Calculations on a Zn vacancy (V(Zn)) in CsErZnSe3 (Cmcm) with r2SCAN+rVV10 with HSE06 band edges (remark: 4f levels left out) yield a transition level above valence band (+2/0) of 0.20 eV, a transition level below conduction band (+2/0) of 2.85 eV, a transition level above valence band (-1/-2) of 1.07 eV and a transition level below conduction band (-1/-2) of 1.98 eV.
Calculations on a H vacancy (V(H)) in C6H12O2 (P-1) (Wyckoff site 2i, x = 0.13, y = 0.22, z = 0.2) with HSE06 yield a transition level above valence band (+1/0) of 1.80 eV, a transition level below conduction band (+1/0) of 5.32 eV, a transition level above valence band (0/-1) of 6.51 eV and a transition level below conduction band (0/-1) of 0.61 eV.
Calculations on N on O's site next to a vacancy of O in HfSiO4 (I41/amd) with HSE06 (remark: the host may rearrange around N_O–v_O(+7); N_O–v_O(+7) may not be converged; the host may rearrange around N_O–v_O(+6); N_O–v_O(+6) may not be converged) yield a transition level above valence band (+7/+6) of 0.24 eV and a transition level below conduction band (+7/+6) of 7.01 eV.
With HSE06, we obtain for Cu on Ge's site in CuGeAsS (R3m) (remark: further charges may be stable) a transition level above valence band (0/-1) of 0.07 eV and a transition level below conduction band (0/-1) of 0.32 eV.
Calculations on a vanadium vacancy (Vac(V)) in maricite-type AgMgVO4 with DD-RSH-CAM (remark: further charges may be stable) yield a transition level above valence band (-4/-5) of 3.82 eV and a transition level below conduction band (-4/-5) of 1.42 eV.
Calculations on Dy-site Ca (Ca(Dy)) in Dy(IO3)3 (P21/c) with HSE06 (remark: 4f levels left out) yield a transition level above valence band (+1/-1) of 0.80 eV and a transition level below conduction band (+1/-1) of 4.10 eV.
Calculations on interstitial H in Ga5P3Se3 (Pmm2) with DD-RSH-CAM yield a transition level above valence band (+1/-1) of 1.50 eV and a transition level below conduction band (+1/-1) of 0.30 eV.
Calculations on Ga-site Mg (Mg(Ga)) in Ag2GaAlTe4 (I-4) with HSE06 yield a transition level above valence band (0/-1) of 0.05 eV and a transition level below conduction band (0/-1) of 1.59 eV.
With DD-RSH-CAM, we obtain for a H interstitial defect (H(i)) in YWN3 (C2/c) a transition level above valence band (+1/0) of 2.85 eV, a transition level below conduction band (+1/0) of 0.90 eV, a transition level above valence band (0/-1) of 3.45 eV and a transition level below conduction band (0/-1) of 0.30 eV.
Calculations on a S vacancy (V(S)) in NaLaGa4S8 (Fddd) (32h position, fractional coordinates 0.0, 0.0, 0.58) with HSE06 (remark: further charges may be stable) yield a transition level above valence band (+2/0) of 1.79 eV, a transition level below conduction band (+2/0) of 1.43 eV, a transition level above valence band (0/-2) of 3.02 eV and a transition level below conduction band (0/-2) of 0.20 eV.
With HSE06, we obtain for a native O interstitial (O(i)) in AgAlGe2O6 (C2/c) (remark: further charges may be stable) a transition level above valence band (0/-1) of 0.56 eV, a transition level below conduction band (0/-1) of 2.68 eV, a transition level above valence band (-1/-2) of 1.44 eV and a transition level below conduction band (-1/-2) of 1.80 eV.
Calculations on Al-site C adjacent to a native O interstitial (C(Al)–O(i)) in sapphire (Al2O3) with r2SCAN (remark: some electrons of C_Al–O_i(-5) may be the host's own; C_Al–O_i(-5) may not be converged) yield a transition level above valence band (-3/-5) of 6.65 eV.
Calculations on Ag-site Sr (Sr(Ag)) in AgZnPS4 (Pna21) with HSE06 yield a transition level above valence band (+1/-1) of 2.54 eV and a transition level below conduction band (+1/-1) of 0.85 eV.
Calculations on Hf-site Sc adjacent to Hf-site Y (Sc(Hf)–Y(Hf)) in m-HfO2 with r2SCAN (remark: the host may rearrange around Sc_Hf–Y_Hf(+1)) yield a transition level above valence band (+1/0) of -0.02 eV.
With DD-RSH-CAM, we obtain for a N vacancy (V(N)) in GaAl3N4 (Pmn21) (Wyck. 4b, frac. coords. 0.24 0.66 0.38) a transition level above valence band (0/-1) of 5.01 eV, a transition level below conduction band (0/-1) of 0.73 eV, a transition level above valence band (-1/-2) of 5.70 eV and a transition level below conduction band (-1/-2) of 0.03 eV.
Calculations on a native Hf interstitial (Hf(i)) in BaHf2O5 (C2/m) with HSE06 yield a transition level above valence band (+4/+3) of 4.12 eV, a transition level below conduction band (+4/+3) of 0.99 eV, a transition level above valence band (+3/+2) of 4.21 eV and a transition level below conduction band (+3/+2) of 0.90 eV.
With r2SCAN with HSE06 band edges, we obtain for a Zn-on-N antisite (Zn(N)) in Sr2ZnN2 (I4/mmm) a transition level above valence band (+1/0) of 1.29 eV, a transition level below conduction band (+1/0) of 0.38 eV, a transition level above valence band (0/-1) of 1.56 eV and a transition level below conduction band (0/-1) of 0.11 eV.
With r2SCAN+rVV10 with HSE06 band edges, we obtain for Cd-site Y (Y(Cd)) in RbCdCl3 (Pnma) a transition level above valence band (+1/0) of 4.00 eV and a transition level below conduction band (+1/0) of 1.12 eV.
Calculations on Li on Zn's site in chalcopyrite ZnSiAs2 (I-42d) with r2SCAN with HSE06 band edges yield a transition level above valence band (0/-1) of 0.03 eV and a transition level below conduction band (0/-1) of 1.74 eV.
Calculations on F on Se's site in γ-InSe (R3m) (site 3a at 0 0 0.28) with HSE06 yield a transition level above valence band (+1/0) of 0.92 eV, a transition level below conduction band (+1/0) of 0.23 eV, a transition level above valence band (0/-1) of 0.93 eV and a transition level below conduction band (0/-1) of 0.22 eV.
Calculations on a H interstitial defect (H(i)) in Na2PdP2O7 (C2/c) with HSE06 yield a transition level above valence band (+1/0) of 2.38 eV, a transition level below conduction band (+1/0) of 1.31 eV, a transition level above valence band (0/-1) of 3.11 eV and a transition level below conduction band (0/-1) of 0.58 eV.
With HSE06, we obtain for N on Se's site in InAsSe3 (C2/m) (site 4i at 0.43 0 0.81) (remark: further charges may be stable) a transition level above valence band (+2/+1) of 0.19 eV, a transition level below conduction band (+2/+1) of 0.69 eV, a transition level above valence band (+1/-1) of 0.39 eV and a transition level below conduction band (+1/-1) of 0.49 eV.
Calculations on a native Al interstitial (Al(i)) in half-Heusler LiAlGe with r2SCAN with HSE06 band edges (remark: further charges may be stable) yield a transition level above valence band (+1/0) of 0.40 eV and a transition level below conduction band (+1/0) of 0.01 eV.
With DD-RSH-CAM, we obtain for Si-site Nb (Nb(Si)) in Be2Si2As3P (C2) a transition level above valence band (+1/0) of 0.35 eV, a transition level below conduction band (+1/0) of 1.30 eV, a transition level above valence band (0/-1) of 1.17 eV and a transition level below conduction band (0/-1) of 0.48 eV.